O vacancy occupied by two H atoms in amorphous InGaZnO4 with a cooling rate of 3 K ps⁻¹ by HSE06 (relaxed in HSE06) (remark: a learned potential made the glass; not checked against measurements) => reaction energy per H for filling the vacancy with H from H2(g), standard deviation over sites (q = 0 empty, q = 0 filled, E_F at CBM) 0.24 eV, reaction energy per H for filling the vacancy with H from H2(g), standard deviation over sites (q = +2 empty, q = 0 filled, E_F at CBM) 0.41 eV